First-principles data

When orthorhombic Ir1 Pt1 Si2(100) surface [Pmn2_1] (5.3 Å film) is calculated with GGA-PBEsol, the mean density of states in a window of roughly ±0.4 eV centred on E_F is 0.427 states/eV per atom.